Crystal; System; Theory; Remark; E_seg at the most stable site (reference: most stable site in bulk Mo, negative = bound) [eV]
Sn at the Σ7 (321)[-111] symmetric tilt grain boundary in bcc Mo; 1.08 solute atoms per nm²; DFT-r2SCAN; this method missed its lab check; -0.88